When Sb on Zn's site in ZnInGaO4 in R3m (ordered model, charge +3, no free-carrier scattering, averaged over directions) is calculated with HSE06 (partly with r2SCAN force constants) + T-matrix and Boltzmann transport (remark: the same calculation in r2SCAN missed its lab check on dopants that give free carriers; the defect's scattering is probably a little low; the real, disordered material conducts heat much less well), the threshold defect concentration (10% decrease in lattice thermal conductivity κ_lat, 300 K) is 2.1e+19 per cm³ and the threshold defect concentration (50% decrease in lattice thermal conductivity κ_lat, 300 K) is 4.3e+20 per cm³.